r²SCAN predicts that a Ge2NiY(001) slab [No. 63] (6.2 Å film) has a work function Φ of 4.19 eV. r²SCAN gives the (110) surface of HfAuCuIn [F-43m] (4.6 Å film) a work function Φ of 4.19 eV. GGA-PBEsol predicts that a Cu4YZn2(100) slab [No. 139] (15.9 Å film) has a work function Φ of 4.26 eV. BEEF-vdW predicts that a (001) film of MnAl2Ge (about 8 Å thick (on the ordered crystal's own axes), with Ga for the outermost Al) has a work function Φ of 4.52 eV. GGA-PBEsol gives a LuPb2(101) slab [No. 139] (14.5 Å film) a work function Φ of 3.93 eV. HSE12s gives the (100) surface of Au3Cu [I4/mmm] (5.9 Å film) a work function Φ of 4.76 eV. r²SCAN+rVV10 gives an Al3Co(0001) slab [No. 194] (15.0 Å film) a work function Φ of 3.69 eV. HSE predicts that the (110) surface of Pd2NiAu3Sn6 [C2/m] (8.1 Å film) has a work function Φ of 4.41 eV.